{"formula": "scandium oxide (Sc2O3)", "sg": "C2/m", "case": "+3.6% shear strain between [001] and [010]", "xc": "DFT (PBEsol)", "effective mass of electrons [m_0]": 2.48}
{"formula": "C8H12O4", "sg": "P-1", "case": "at 4 GPa", "xc": "rVV10", "remark": "doubtful", "effective mass of electrons [m_0]": 3.40}